| Crystal | Symmetry | Case | Functional | Theoretical largest spacing between adjacent energy levels near the Fermi level [eV] | Theoretical E_LUMO − E_HOMO [eV] | measured |
|---|---|---|---|---|---|---|
| K5AuP2 | P63/mmc | - | WC | 0.512 | 0.512 | - |
| HfSrO3 | No. 63 | Sr-site Mg (4-fold site), 1 out of 8 | HSE | 5.731 | 5.731 | undoped HfSrO3 (cubic perovskite, Pm-3m): band gap = 6.1 eV |
| PbCd2STe2 | P3m1 | - | DD-PBE0 | 1.554 | 1.554 | - |
| Pb3O4 | No. 55 | Pb-site Pt (site 2 of 2), 1 out of 12 | r2SCAN+rVV10 | 0.819 | 0.819 | undoped Pb3O4 (red lead, P42/mbc): band gap = 2.25 eV |